DFT results

In2SnTe (I-42d) by HSE06 -> calculated minimum direct energy gap 0.23 eV, calculated Eg (with SOC) 0.00 eV, crystal density 5.41 g cm⁻³, decomposition energy ΔEd (compound minus competing phases) 16 meV per atom
CrAl₂F₉ (No. 164) by r²SCAN+U -> heat of formation -3.58 eV/atom